DFT results

| Crystal | Symmetry | Functional | Result |
|---|---|---|---|
| Cs2SiTe2S | C2/m | r²SCAN+rVV10 | mean atoms-in-molecules (AIM) basin volume for Cs 41.2 Å^3; mean atoms-in-molecules (AIM) basin volume for Si 11.8 Å^3; mean atoms-in-molecules (AIM) basin volume for Te 56.2 Å^3; mean atoms-in-molecules (AIM) basin volume for S 36.3 Å^3 |
| BaV2O5(SeO3) | Pnma | r2SCAN meta-GGA | mean atoms-in-molecules (AIM) basin volume for Ba 23.9 Å^3; mean atoms-in-molecules (AIM) basin volume for V 7.0 Å^3; mean atoms-in-molecules (AIM) basin volume for Se 15.0 Å^3; mean atoms-in-molecules (AIM) basin volume for O 14.6 Å^3 |
| K2Li2ZrO4 | C2/m | r2SCAN meta-GGA | mean atoms-in-molecules (AIM) basin volume for K 18.1 Å^3; mean atoms-in-molecules (AIM) basin volume for Li 2.7 Å^3; mean atoms-in-molecules (AIM) basin volume for Zr 10.3 Å^3; mean atoms-in-molecules (AIM) basin volume for O 16.1 Å^3 |
| Sc13Sn2 | P-1 | r2SCAN meta-GGA | mean atoms-in-molecules (AIM) basin volume for Sc 21.1 Å^3; mean atoms-in-molecules (AIM) basin volume for Sn 41.2 Å^3 |
| Y2Rh5Sb2 | P4/mmm | r2SCAN meta-GGA | mean atoms-in-molecules (AIM) basin volume for Y 15.0 Å^3; mean atoms-in-molecules (AIM) basin volume for Rh 19.6 Å^3; mean atoms-in-molecules (AIM) basin volume for Sb 21.7 Å^3 |
| NiRu4Ir4 | I4/mmm | r2SCAN meta-GGA | mean atoms-in-molecules (AIM) basin volume for Ni 10.3 Å^3; mean atoms-in-molecules (AIM) basin volume for Ru 12.7 Å^3; mean atoms-in-molecules (AIM) basin volume for Ir 15.2 Å^3 |
| CaAu2Cl8 | C2/c | r²SCAN+rVV10 | mean atoms-in-molecules (AIM) basin volume for Ca 13.2 Å^3; mean atoms-in-molecules (AIM) basin volume for Au 20.0 Å^3; mean atoms-in-molecules (AIM) basin volume for Cl 30.0 Å^3 |
| LiMoF6 | C2/m | r²SCAN+U | mean atoms-in-molecules (AIM) basin volume for Li 3.0 Å^3; mean atoms-in-molecules (AIM) basin volume for Mo 8.9 Å^3; mean atoms-in-molecules (AIM) basin volume for F 15.4 Å^3 |
| Zr6RuIn2 | P-62m | r2SCAN meta-GGA | mean atoms-in-molecules (AIM) basin volume for Zr 18.8 Å^3; mean atoms-in-molecules (AIM) basin volume for Ru 26.4 Å^3; mean atoms-in-molecules (AIM) basin volume for In 29.4 Å^3 |
| MnPt4Cu | P21/m | r2SCAN meta-GGA | mean atoms-in-molecules (AIM) basin volume for Mn 9.8 Å^3; mean atoms-in-molecules (AIM) basin volume for Pt 16.7 Å^3; mean atoms-in-molecules (AIM) basin volume for Cu 10.7 Å^3 |
| CuMgTi(PO4)3 | R3c | r2SCAN meta-GGA | mean atoms-in-molecules (AIM) basin volume for Cu 7.5 Å^3; mean atoms-in-molecules (AIM) basin volume for Mg 5.1 Å^3; mean atoms-in-molecules (AIM) basin volume for Ti 6.8 Å^3; mean atoms-in-molecules (AIM) basin volume for P 2.8 Å^3; mean atoms-in-molecules (AIM) basin volume for O 15.2 Å^3 |
| CaLaPt4 | F-43m | r2SCAN meta-GGA | mean atoms-in-molecules (AIM) basin volume for Ca 12.7 Å^3; mean atoms-in-molecules (AIM) basin volume for La 19.9 Å^3; mean atoms-in-molecules (AIM) basin volume for Pt 20.8 Å^3 |
| Rb2PtH2 | I4/mmm | r²SCAN+rVV10 | mean atoms-in-molecules (AIM) basin volume for Rb 29.7 Å^3; mean atoms-in-molecules (AIM) basin volume for Pt 40.6 Å^3; mean atoms-in-molecules (AIM) basin volume for H 11.3 Å^3 |
| La3Cu2S6 | I4/mmm | r2SCAN meta-GGA | mean atoms-in-molecules (AIM) basin volume for La 21.2 Å^3; mean atoms-in-molecules (AIM) basin volume for Cu 11.9 Å^3; mean atoms-in-molecules (AIM) basin volume for S 25.2 Å^3 |
| Fr2ScInF6 | Fm-3m | r2SCAN meta-GGA | mean atoms-in-molecules (AIM) basin volume for Fr 38.6 Å^3; mean atoms-in-molecules (AIM) basin volume for Sc 8.1 Å^3; mean atoms-in-molecules (AIM) basin volume for In 25.6 Å^3; mean atoms-in-molecules (AIM) basin volume for F 16.1 Å^3 |
| TaNiAs2 | P-3m1 | r2SCAN meta-GGA | mean atoms-in-molecules (AIM) basin volume for Ta 14.5 Å^3; mean atoms-in-molecules (AIM) basin volume for Ni 10.9 Å^3; mean atoms-in-molecules (AIM) basin volume for As 18.9 Å^3 |